r²SCAN+rVV10 run on SiO2(101) [P41212] with a MoS2(0001) [P63/mmc] overlayer finished: work per unit area to separate the interface into two free surfaces = 0.42 J/m², shortest interatomic distance across the interface = 1.61 angstrom, interface dipole = -1.94 eV
r²SCAN+rVV10 with HSE06 band edges run on Sb2Se3(100) [Pnma]/Li3NbO4(110) [I-43m] heterointerface finished: band offset VBM(Sb2Se3) − VBM(Li3NbO4) = 2.31 eV, band offset CBM(Sb2Se3) − CBM(Li3NbO4) = -1.83 eV